{"formula": "As2S3", "sg": "P21/m", "xc": "r²SCAN+D3(BJ)", "mean distance between the arsenic site and the 5 closest atoms [Å]": 2.520}